{"formula": "reaction ZrI2* → ZrI* + I* on Si-terminated ZrSi2(021) (axes c < a < b)", "xc": "RPBE//rev-vdW-DF2", "activation energy from the adsorbed reactant [eV]": 0.52}